With PET-OMAD-S (machine-learned potential), we obtain for Sc5HfN6 [C2/m] (uniaxial [100] strain of -1.5%) a strain energy of 3.154 meV atom⁻¹ and a uniaxial stress (tension positive) of -6.115 GPa.